Simulation summary

crystal	symmetry	case	functional	remark	result	experiment
(01-12)-oriented MgHf(BO3)2 surface	R-3	-	r2SCAN	-	E_vac − E_VBM 8.08 eV	-
Tl2HgCdInTa3O14	C2/c	-	PBEsol	-	formation enthalpy -1.87 eV atom⁻¹	-
La2Te3O12	P-3m1	-	r2SCAN	-	shear modulus 59 GPa; E 149 GPa	-
(102)-oriented HfGe11S24 surface	P2	-	r²SCAN+rVV10	-	surface energy σ 0.63 J/m²	-
La5IrS4	I4/m	-	RPBE	−0.25 eV on another face	Ead of N using RPBE -0.49 eV	-
alpha-cristobalite SiO2	P41212	-	DD-r²SCANH	-	DD-r²SCANH Eg(min. direct) − Eg(fundamental) 0.00 eV	-
silicon carbide	Pbam	-	r²SCAN+rVV10	-	compression modulus 225 GPa	SiC (3C, F-43m): bulk modulus = 227 GPa (Raman)
Ti5MoGa3	P6_3/mcm	-	r2SCAN	-	magnetization M 0.12 μB/atom	-
kesterite-type CZGS	-	-	HSE06	-	magnetization M 0.00 μB/atom	-
Mg2HfSn2Se8	P2_12_12_1	-	r²SCAN+rVV10	-	shear modulus 21 GPa; E 55 GPa	-
Mn4SiB4	Immm	-	r2SCAN	-	formation enthalpy -0.36 eV atom⁻¹	-
(100)-oriented Nb4Rh17Te4 surface	Cm	-	r2SCAN	-	molecular H2O adsorption energy (DFT, r2SCAN) -0.29 eV	-
RbTa2S4	Pmmn	-	r2SCAN	-	formation enthalpy -1.42 eV atom⁻¹	-
Nb3GaSi5	C2	(131) surface	r2SCAN	-	surface energy σ 2.00 J/m²	-
CoThO3	Pnma	-	r²SCAN+U	-	magnetization M 0.00 μB/atom	-
Mg2Hg8SeS9	P-4	-	r²SCAN+rVV10	-	formation enthalpy -0.48 eV atom⁻¹	-